First-principles data

With DD-PBE0, we obtain for O-site F in amorphous Ga-Zn mixed oxide ([Ga]:[Zn] = 2:1) (O site originally coordinated by three Ga at 1.85, 1.90 and 1.90 Å, Fermi level at the CBM, relative to ½F<sub>2</sub> and ½O<sub>2</sub>) (remark: a learned potential made the glass; not checked against measurements; one site in one model) a formation energy (charge +1) of 0.70 eV and a formation energy (charge -1) of -0.20 eV.

Calculations on the TaNCl<sub>2</sub> adsorbate on an ε-TaN(10-11) slab with N termination with r2SCAN+rVV10//rev-vdW-DF2 (remark: the same calculation in rev-vdW-DF2 missed its lab check; some starts fell apart, so it may be short-lived) yield a formation energy (against Ta(s), HCl(g), NH3(g) and H2(g)) of -5.77 eV.